Calculated properties

At the r2SCAN+rVV10 level, a free-standing (100) film of 6 cation layers cut from antipolar orthorhombic (Pbca) ZrO2 (indexed on a 10.1 × 5.3 × 5.1 Å cell, at +3% biaxial strain, bare) (remark: not checked against measurements; it may have no barrier to the lower form; only metastable; the k-mesh can miss a band edge) shows an energy from the valence band maximum to the vacuum level (average of both surfaces) of 7.43 eV, an EA (average of both surfaces) of 3.65 eV and a computed VBM–CBM gap (counting any surface states) of 3.78 eV.
At the HSE06 on r2SCAN+rVV10 geometries level, a freestanding (100) film of orthorhombic TiO2 (brookite, space group Pbca) with a thickness of 5 cation layers (hkl relative to a 9.2 Å × 5.4 Å × 5.1 Å cell, unpassivated) (remark: not checked against measurements; the k-mesh can miss a band edge) shows an ionisation energy on the higher-vacuum-level side of 8.98 eV, an E_vac − E_VBM at the surface with the lower E_vac of 8.81 eV, an electron affinity of the surface with the higher vacuum level of 5.13 eV, a lower-vacuum-level-side electron affinity of 4.97 eV and a computed VBM–CBM gap (counting any surface states) of 3.84 eV.
At the one-shot HSE06 on r2SCAN+rVV10 orbitals and geometries level, an unsupported (-101) nanosheet comprising 8 cationic layers of m-HfO2 (P21/c) (with 4 adsorbed H2O per face in a 35 Å² surface unit cell) (remark: not checked against measurements; some molecules are loosely bound and turn easily; sensitive to the arrangement of H; the k-mesh can miss a band edge) shows an energy from the valence band maximum to the vacuum level (average of both surfaces) of 6.87 eV, an EA (average of both surfaces) of 1.06 eV and a computed VBM–CBM gap (counting any surface states) of 5.81 eV.
At the HSE06 on r2SCAN+rVV10 geometries level, a free-standing (010) film of 6 cation layers cut from non-polar orthorhombic (Pbcn) Hf0.5Zr0.5O2 (indexed on a 4.9 × 5.7 × 5.2 Å cell, Hf and Zr in alternate planes, with 2 H2O taken up on each face per 26 Å² cell) (remark: not checked against measurements; it may have no barrier to the lower form; sensitive to the arrangement of H; only metastable; the k-mesh can miss a band edge) shows an ionisation energy on the higher-vacuum-level side of 7.43 eV, an E_vac − E_VBM at the surface with the lower E_vac of 6.85 eV, an electron affinity of the surface with the higher vacuum level of 1.44 eV, a lower-vacuum-level-side electron affinity of 0.85 eV and a computed VBM–CBM gap (counting any surface states) of 5.99 eV.
According to HSE06 on r2SCAN+rVV10 geometries, an unsupported MgO(210) film (NaCl structure, Fm-3m, 9 cation layers) (without adsorbed species) (remark: this method missed its lab check; the k-mesh can miss a band edge) has an E_vac − E_VBM(bulk) averaged over both surfaces of 6.23 eV.
According to HSE06 on r2SCAN+rVV10 geometries, an unsupported AlN(110) film (NaCl structure, Fm-3m, 7 cation layers) (without adsorbed species) (remark: not checked against measurements; the k-mesh can miss a band edge) has an energy from the valence band maximum to the vacuum level (average of both surfaces) of 5.19 eV, an EA (average of both surfaces) of 2.92 eV and a computed VBM–CBM gap (counting any surface states) of 2.27 eV.